## alpha-cristobalite SiO2 (101) surface, single silanol coverage 4.9 /nm², reaction O-VO(OiPr)2* + H2O → O-VO(OH)(OiPr)* + iPrOH (co-reactant's ligand exchange; following O-H* + VO(OiPr)3 → O-VO(OiPr)2* + iPrOH; the grafted V is bonded to one O of the surface), surface cell area 1.63 nm²
rev-vdW-DF2//r2SCAN+rVV10 results
remark: r2SCAN+rVV10 missed its lab check on barriers; the reference surface relaxed to a lower form
ΔE‡ (from the adsorbed state): 0.70 eV
transition state energy with respect to the isolated reactants: 0.04 eV
activation energy of the reverse reaction starting from the adsorbed products: 0.51 eV
effective energy barrier including the desorption step (largest climb from any state to any later state): 0.99 eV